Computed values

- Si(100)-(2×1), with one Cl on each dimer atom, etch step (*Ge)SiCl3 + Cl(g) → *Ge• + SiCl4(g) (Cl• breaking the last Si-Ge back bond, from the Si side; once the site has reacted with 2 Cl2; Ge in place of three of the site's Si neighbours), 1.18 nm² cell: HSE06-D3(BJ)//r²SCAN+rVV10 (remark: not checked against measurements; includes the strain of a crowded layer; without the halogen atom's spin-orbit coupling) adsorption energy of the reactant in the initial state, negative when bound -0.30 eV